At the r²SCAN level, Al on Hf's site next to Sn on Hf's site in monoclinic HfO2 [P21/c] (charge -3) (remark: such values missed their lab check) shows an O 1s BE shift vs. defect-free bulk in the initial-state approximation (single atom 3.2 Å from the defect centre, 2nd highest in value of 3 environments at this distance) of -0.77 eV, an initial-state O 1s BE shift vs. pristine bulk (one atom at 3.2 Å from the defect center, highest-valued of 3 distinct environments there) of -0.68 eV, an initial-state O 1s core-level binding energy shift relative to the pristine crystal for an atom 3.3 Å from the defect center of -1.42 eV, an initial-state O 1s core-level binding energy shift relative to the pristine crystal for an atom 3.4 Å from the defect center of -0.75 eV, an initial-state O 1s core-level binding energy shift relative to the pristine crystal for an atom 3.8 Å from the defect center of -0.51 eV and an initial-state O 1s core-level binding energy shift relative to the pristine crystal for an atom 4.1 Å from the defect center of -0.98 eV.

According to r²SCAN, interstitial H next to interstitial O in alpha-quartz SiO2 [P3221] (charge +1) (remark: such values missed their lab check) has an initial-state O 1s core-level binding energy shift relative to the pristine crystal for an atom 0.5 Å from the defect center of 3.70 eV, an initial-state O 1s core-level binding energy shift relative to the pristine crystal for an atom 1.7 Å from the defect center of 4.75 eV, an initial-state O 1s core-level binding energy shift relative to the pristine crystal for an atom 2.1 Å from the defect center of 1.38 eV, an initial-state O 1s core-level binding energy shift relative to the pristine crystal for an atom 2.4 Å from the defect center of 0.90 eV, an initial-state O 1s core-level binding energy shift relative to the pristine crystal for an atom 2.6 Å from the defect center of 1.30 eV and an initial-state O 1s core-level binding energy shift relative to the pristine crystal for an atom 2.9 Å from the defect center of 1.29 eV.